Calculated properties

DFT (PBEsol) run on titanium orthosilicate (TiSiO4) [I-4m2] finished: energy of formation = -2.89 eV/atom